DFT results

| crystal | space group | functional | elastic shear modulus [GPa] | Young modulus [GPa] |
|---|---|---|---|---|
| Zn4Ir2Ni3GeSb | Cmmm | r2SCAN | 38 | 93 |